crystal; case; method; remark; result
clean (110) surface of molybdenum; "O atom (bonded to C; one of 3 alike) of intact adsorbed Cr(CO)6, θ = 0.89 nm⁻²"; r2SCAN+rVV10; -; "O–C bond length 1.14 Å; perpendicular height above the outermost heavy atom of the adsorbate-free substrate 4.2 Å"
SiO2(101) (α-cristobalite, single SiOH: 4.9 nm⁻²); "O atom (in C8H19HfN2O2; bonded to C and Hf; one of 2 alike) of the adsorbed product of the step O-Hf(NEtMe)3* + AcOH → O-Hf(NEtMe)2(OAc)* + HNEtMe (earlier: Hf(NEtMe)4 binds at O-H and loses NEtMe as HNEtMe), θ = 0.61 nm⁻²"; r2SCAN+rVV10; the product may have lower forms; "O–C bond length 1.26 Å; O–Hf bond length 2.27 Å; perpendicular height above the outermost heavy atom of the adsorbate-free substrate 2.7 Å"